LAK on r2SCAN geometries run on low-density a-InGaZnO4 (ρ = 5.24 g/cm³), O atom (bonded to 2 In and 2 Ga; 3.58 Å from the defect) at interstitial H (charge -1; as a hydroxyl; nearest metals Ga at 2.4 Å, Zn at 2.8 Å, In at 2.9 Å, Ga at 3.0 Å and Ga at 3.2 Å) (remark: such values missed their lab check; a learned potential made the glass; it may ionize in a larger cell; metals trap two of the electrons, and in HSE06 such forms are almost never as stable as charge +1; includes a lasting rearrangement of the glass) finished: ¹⁷O C_Q = -1.88 MHz